Simulation summary

Task: estimate the r2SCAN result for FeAg₃F₇ (No. 65) ([100]–[001] shear strain: +5.4%).
Answer: DOS near E_F (about ±0.4 eV) 0.351 states/eV per atom, spin polarization ratio near the Fermi energy 56.82 %, largest on-site spin moment 4.245 Bohr magnetons, E_strained − E_unstrained 1.667 meV/atom and shear stress 0.727 GPa

Q: What does BEEF-vdW give for Fe5Ge (P-3m1)?
A: The E_form is -0.08 eV atom⁻¹.

Task: estimate the HSE06 result for TiAg₅ (No. 65) (same cell size and shape as MnAg₅).
Answer: DOS near E_F (about ±0.2 eV) 0.301 states/eV per atom, spin polarization ratio near the Fermi energy -9.05 % and largest on-site spin moment 1.489 Bohr magnetons

Q: What does mBEEF give for BeLi₂SiTe₄ (No. 121)?
A: The volume per atom is 27.0 Å3/atom.